Simulation summary

When bulk WS2 (3R, R3m) is measured, the smallest direct gap is 2.06 eV (77 K, A exciton transition energy, exciton binding not added). According to optB88-vdW, a 2D form of rhombohedral WS₂ (N = 4 layers) has a calculated direct band gap of 1.660 eV.